With r²SCAN, we obtain for monoclinic Br$_4$Cl$_2$RuTl$_2$ [C2/m] a separation of the closest pair of atoms of 2.298 Å.
With r²SCAN, we obtain for monoclinic GeO$_4$Ti [P2$_1$/c] a separation of the closest pair of atoms of 1.876 Å.